r2SCAN+rVV10 predicts that a surface O atom (bonded to Ir, and to C of the adsorbate; 0.7 Å above the adsorbate-free surface's top heavy atom) beside reacted Mo(CO)6 (split into C5MoO5 (on Ir and O) and CO (on Ir)) on (111) surface of iridium with 25% of its fcc hollows occupied by oxygen in a 2×2 superstructure (at a coverage of 0.98/nm²) (remark: other products may be lower) has a r(O-Ir) of 2.06 Å and a d(O–C_ads) of 1.27 Å.